{"formula": "CaMgLa2", "sg": "P4/mmm", "xc": "GGA-PBEsol", "Debye temperature from elastic constants [K]": 193.7}